RuWBr6 (P-31m, No. 162) by r2SCAN+U+rVV10 → theoretical bandgap energy 0.0 eV
LiTlHfSe3 (Cmcm, No. 63) by HSE06 → theoretical bandgap energy 1.8 eV
Si5As2P2H8 (C2, No. 5) by HSE06 → theoretical bandgap energy 1.9 eV
SbAsO3 (R3, No. 146) by r2SCAN+rVV10 → theoretical bandgap energy 2.9 eV
ZnHfS3 (P3m1, No. 156) by HSE06 → theoretical bandgap energy 0.7 eV
AgMnO2 (C2/m) by r2SCAN+U → theoretical bandgap energy 0.0 eV
Zr3Os3BeSi2 (P-62m) by r²SCAN → theoretical bandgap energy 0.0 eV
SrCaMgAg (F-43m, No. 216) by r²SCAN → theoretical bandgap energy 0.0 eV
Cr3P (Pm-3n, No. 223) by GGA-PBE → theoretical bandgap energy 0.0 eV
TlHg2ScF6 (Pmmm, No. 47) by HSE06 → theoretical bandgap energy 2.8 eV
α-PbO2-type GeO2 (Pbcn) by HSE06 → theoretical bandgap energy 4.1 eV [experimental value: GeO2 (rutile, P42/mnm): band gap = 4.6 eV]
Mg2BeP2 (I-42d) by HSE06 → theoretical bandgap energy 0.6 eV